Simulation summary

[r²SCANh] Mn3Mg10O16 (C2/m, monoclinic): formation enthalpy = -2.69 eV/atom
[r²SCAN+D4] TiCl2 (P63/mmc): formation enthalpy = -1.85 eV/atom [lab value: TiCl2 (P-3m1): formation enthalpy = -515.7 kJ/mol (298 K)]
[r²SCAN+U] PbNi6O7 (P4/nmm): formation enthalpy = -1.22 eV/atom
[DFT-HSE06] CaYGaO4 (Pnma): formation enthalpy = -2.83 eV/atom
[DFT-r2SCAN] Ca4GeSi (P2_1/m, monoclinic): formation enthalpy = -0.63 eV/atom
[DFT-r2SCAN] Mo2BiO6 (C2/c, monoclinic): formation enthalpy = -1.89 eV/atom
[DFT-r2SCAN] Ru4LaCsAs4 (P4mm, tetragonal): formation enthalpy = -0.45 eV/atom
[DFT-r2SCAN] Ta2Hf4RbN9 (P-1, triclinic): formation enthalpy = -1.54 eV/atom
[DFT-r2SCAN] Rh2ThAc (Pmmn, orthorhombic): formation enthalpy = -0.85 eV/atom
[DFT-r2SCAN] NbHf4Ba5N10 (P4/n, tetragonal): formation enthalpy = -1.49 eV/atom
[DFT-r2SCAN] Ni2BiO4 (Fd-3m, cubic): formation enthalpy = -1.10 eV/atom
[DFT-r2SCAN] Zn2CdNi8Si13 (F-43m, cubic): formation enthalpy = -0.30 eV/atom